DFT results

Calculations on hafnium-site rhodium in polar orthorhombic HfO2 in Pca2_1 with HSE06 yield a r_min(Rh–O), charge state q = -5 of 2.05 Å and a Δr(Rh) from the lattice site, q = -5 of 1.25 Å.
Calculations on Rh on Ta's site in ferroelectric LiTaO3 in R3c with DD-RSH-CAM yield a r_min(Rh–O), charge state q = +3 of 1.86 Å, a Δr(Rh) from the lattice site, q = +3 of 0.19 Å, a r_min(Rh–O), charge state q = +2 of 1.86 Å, a Δr(Rh) from the lattice site, q = +2 of 0.20 Å, a r_min(Rh–O), charge state q = +1 of 1.93 Å and a Δr(Rh) from the lattice site, q = +1 of 0.14 Å.
With HSE06, we obtain for lanthanum-site rhodium in hexagonal La2O3 in P-3m1 (remark: this charge state isn't settled) a r_min(Rh–O), charge state q = +6 of 1.87 Å, a Δr(Rh) from the lattice site, q = +6 of 0.59 Å, a r_min(Rh–O), charge state q = +5 of 1.90 Å and a Δr(Rh) from the lattice site, q = +5 of 0.50 Å.